Simulation summary

formula & case & functional & remark & result \\
\hline
amorphous InGaZnO_x (In/Ga/Zn molar ratio 3/1/2) & In atom (bonded to 5 O; 3.96 Å from the defect) at an O vacancy holding one H (charge +1; as H on metal; the missing O was bonded to 2 In, 1 Ga and 1 Zn; nearest metals In at 2.0 Å, In at 2.2 Å, Ga at 2.3 Å, Zn at 2.9 Å and Ga at 3.3 Å) & r2SCAN & such values missed their lab check, which had only other elements; a learned potential made the glass & ¹¹⁵In quadrupole coupling C_Q (eQV_zz/h) -236 MHz; asymmetry parameter η of the electric field gradient tensor 0.12 \\
gaseous YMeCl2 & name: dichloro(methyl)yttrium & ωB97M-V//ωB97X-D3(BJ) & - & energy of the optimised cation relative to the vertically ionised molecule -0.94 eV; change in anion energy upon geometry optimization from the neutral structure -0.13 eV \\
atomistic model 3 of SiO2 on the basal planes of 4H-SiC & C atom (bonded to 3 Si at 1.78 to 1.79 Å; 3.1 Å from the defect's centre; 0.8 Å into the 4H-SiC from the interface at the C face (000-1) of 4H-SiC) at a C dangling bond (backed by three Si) with added F (charge -2; 0.1 Å into the 4H-SiC from the interface at the C face (000-1) of 4H-SiC) in a stack & r2SCAN ΔSCF on HSE06 geometries & atoms' shifts narrowly missed their lab check; one small model of the interface & C 1s core-level shift relative to the same atom in the defect-free structure -4.20 eV \\
H2* → 2 H* on H-precovered Mo(110) (8.0 H/nm²) & slab area 1.12 × 10⁻¹⁴ cm² per cell & r2SCAN+rVV10//rev-vdW-DF2 & the same calculation in rev-vdW-DF2 missed its lab check on clean surfaces' barriers; it may split as it lands & energy barrier for the surface reaction from the adsorbed initial state 0.04 eV \\
Si atom adsorbed on the Si-terminated C49-TiSi2(021) surface & ideal bulk-truncated surface & PBEsol + transition-state theory with r2SCAN vibrations & the same calculation in r2SCAN missed its lab check on pure metals' adatoms; a lower path may exist; another, rearranged cut of this plane is lower; this ideal face wouldn't be stable in equilibrium & log10 of the defect diffusion coefficient in cm²/s at 300 °C perpendicular to [100] -10.2 \\
the gas-phase dissociative electron attachment e⁻ + Si(OMe)3 → Si(OMe)2 + OCH3⁻ & - & ωB97M-V//ωB97X-D3(BJ) & not checked against measurements & 0 K thermochemical threshold energy 1.14 eV \\
a shorted capacitor of polar (Pca21) Hf0.5Zr0.5O2 (001) between Cu(001) electrodes & 8 cation planes thick, ordered alloy, fcc Cu strained to fit the film, abrupt single-domain model, polarization counted from cubic fluorite, planes counted from the interface that the polarization points away from & r2SCAN+rVV10 & not checked against measurements & mean net Bader charge on the cations of cation layer 1 2.58 e; mean net Bader charge on the cations of cation layer 2 2.68 e; mean net Bader charge on the cations of cation layer 3 2.68 e; mean net Bader charge on the cations of cation layer 4 2.68 e; mean net Bader charge on the cations of cation layer 5 2.68 e; mean net Bader charge on the cations of cation layer 6 2.68 e \\
gas-phase dissociative ionization e⁻ + Zn(tBu) → Zn⁺ + tBu + 2 e⁻ & - & PBE0-D3(BJ)//ωB97X-D3(BJ) & not checked against measurements & 0 K thermochemical threshold energy 9.53 eV \\
elemental silicon & interstitial Zr atom, charge +2, spin 1, about C3v symmetry, nucleus: Si with 4 Si at 2.35 Å, 6.12 Å from the atom with the most spin, mean of 6 alike & PBEsol on HSE06 geometries & - & ∫(ρ↑ − ρ↓) dV over the atom's Voronoi cell 0.010 electrons \\
reaction AlH3(N(CH3)3)* → AlH2(N(CH3)3)* + H* on Ru(0001) precovered with 13.8 Al per nm² & slab area 1.02 × 10⁻¹⁴ cm² per cell & r2SCAN+rVV10//rev-vdW-DF2 & the same calculation in rev-vdW-DF2 missed its lab check on clean surfaces' barriers; the surface itself rearranges; no saddle, as the path falls straight to the products; further bonds break past the saddle; the top lies below the separated reactants or products & energy of the highest point on the proposed path relative to the gas-phase reactant -1.58 eV \\
the aqueous cleavage of the Si-H bond of SiH3-H by water & 3 further explicit waters, in pure water, direct path with no adduct & DLPNO-CCSD(T)/CBS//B3LYP-D4 plus ωB97M-V/SMD solvation & this method missed its lab check & Gibbs free energy of the reactant complex relative to the separated reactants at 25 °C 18.1 kJ/mol; ΔG(separated reactants → TS) at 25 °C for Si–H rupture accompanied by Si–O formation and 4 H transfers 144.6 kJ/mol; free energy of the product complex with respect to the isolated reactants at 25 °C -41.3 kJ/mol \\
the gas-phase reaction Ti(OtBu)4 + NH3 → Ti(NH2)(OtBu)3 + tBuOH & - & r2SCAN-D4//PBE0-D3(BJ) & not checked against measurements & ΔH(298 K) of reaction 77.1 kJ/mol \\
layered hexagonal (held flat) GaN with Sc on 8.33% of the cation sites & clamped to the wurtzite phase's (0001) plane at 0% biaxial strain, one quasi-random Ga44Sc4N48 cell & LDA & not checked against measurements & total energy difference with respect to the wurtzite-phase film 512.2 meV per formula unit \\
splitting of surface-bound Al(N(CH3)2)F into adsorbed Al(N(CH3)2) and one fluorine adatom on a RuAl(100) slab terminated by aluminum & - & rev-vdW-DF2 & this method missed its lab check & energy barrier for the surface reaction from the adsorbed initial state 0.79 eV \\
substitutional fluorine impurity (F_O) in amorphous In-Ga-Zn-O of composition In:Ga:Zn = 3:1:1 & on a fourfold-coordinated O site with In neighbors at 2.10, 2.18, 2.23 and 2.40 Å in the defect-free host & r2SCAN & a learned potential made the glass; not checked against measurements; one site in one model & ΔE for filling V_O with ½F2 (q = 0 → +1, EF = E_CBM, negative if favorable) -5.07 eV; ΔE for filling V_O with ½F2 (q = +2 → +1, EF = E_CBM, negative if favorable) -4.20 eV \\
bare TiN(100) & tricarbonyl(trimethylenemethane)ruthenium adsorbed on a full inhibitor layer of trichloro(propyl)silane (bound by Si(nPr)Cl3 → SiC3H7Cl2* + Cl*; 1.7 per nm²), 1.78 nm² cell, gas at 10 Pa & transition-state theory on r2SCAN+rVV10 & not checked against measurements; with estimated vibrations & log10 θeq of the intact molecule at 250 °C, neglecting reactions -4.0 \\
CH3O overlayer on Rh(211) & slab area 1.07 × 10⁻¹⁴ cm² per cell & r2SCAN+rVV10//rev-vdW-DF2 & the surface itself rearranges; at best metastable in rev-vdW-DF2; the slab's lower magnetic state isn't used & Ē_f per adsorbate (θ = 13.1 nm⁻², zero of energy: CH4(g), H2O(g), H2(g)) 1.61 eV \\
neutral H atom interacting with a neutral Zr atom in vacuum & lowest state found, φ defined by V(r) = (Z_1Z_2e²/4πε_0r)φ(r) & scalar-relativistic r2SCAN & not checked against measurements & screening function of the repulsive pair potential at 0.25 Å 0.230; screening function of the repulsive pair potential at 0.3 Å 0.191; screening function of the repulsive pair potential at 0.35 Å 0.161 \\
Si-H scission by F⁻(aq) (SiGe model cluster: Si(GeH3)F2-H) & 1 M etchant, 3 more waters treated explicitly, associative channel & DLPNO-CCSD(T)/CBS//B3LYP-D4 plus ωB97M-V/SMD solvation & this method missed its lab check; no saddle was found, so a constrained structure stands in for it; in ωB97M-V/SMD it lies below a neighboring minimum, so is no barrier from that side & G(TS1) − G(separated reactants) for Si–F formation at 25 °C 35.9 kJ/mol \\
gas-phase reaction Si2Cl6 + H2O → SiCl3(OH) + SiHCl3 & - & transition-state theory on ωB97M-V//PBE0-D3(BJ) & not checked against measurements; the barrier from the reactants' complex may be much higher & decadic logarithm of the rate per molecule (s⁻¹) at T = 200 °C with 100 Pa of the co-reactant -13.1; decadic logarithm of the rate per molecule (s⁻¹) at T = 300 °C with 100 Pa of the co-reactant -10.2; decadic logarithm of the rate per molecule (s⁻¹) at T = 400 °C with 100 Pa of the co-reactant -8.2 \\
bare Co(0001) surface & reaction Ru(tmm)(CO)3 → Ru(tmm)(CO)2* + CO* (Ru(tmm)(CO)3 = tricarbonyl(trimethylenemethane)ruthenium) at a full inhibitor layer of (dimethylamino)trimethylsilane (bound by SiMe3(NMe2) → SiC5H14N* + ½ H2; 2.0 per nm²), less one molecule per cell,, 1.47 nm² of surface per supercell & optB88-vdW//r2SCAN+rVV10 & not checked against measurements & final-state energy with products adsorbed, relative to reactants at infinite separation -3.15 eV \\
polar Pca2₁ phase of HfO2 with 6.25 cat.% Be and compensating vacancies on 3.12% of O sites & cell and ions relaxed to zero stress, single Hf30Be2O62 SQS cell & PBEsol & not checked against measurements & lattice parameter a 5.208 Å; b 5.030 Å; unit-cell edge c 5.047 Å \\
one H atom on free-standing monolayer h-BN with a divacancy & at the transition state for passing through & RPBE-D3(0) on r2SCAN+rVV10 geometries & - & total spin moment Ms 1 μB \\
hydroxylated (101) face of α-cristobalite (SiO2) bearing 4.9 Q³ silanols per nm² & etch step (*O)SiF3 + HBr(g) → *OH + SiBrF3(g) (HBr breaking the last Si-O back bond; once the site has reacted with 2 HF), simulation box with 1.63 nm² in-plane area & r2SCAN+rVV10 & - & outward surface dipole change per cell from before to after the step, with any gas-phase product removed 0.11 e Å \\